Calculated properties

DFT (PBEsol) run on In3GaP3Sb (Pmm2) finished: bulk modulus = 61 GPa